Compound & Space group & System & Functional & Lowest optical phonon at the zone centre (negative if imaginary) [cm⁻¹] \\
\hline
VCu & P4/nmm & at 16 GPa & DFT-PBEsol & 189.0 \\